HfZrN₂ [P6̄m2, hexagonal], P6̄m2 chemical order, 50% hetero-pairs / LDA (remark: doubtful: it includes the strain energy of another functional's geometry) / E_rel (reference: P6̄m2 ordering, 17% unlike pairs): -1.671 meV per atom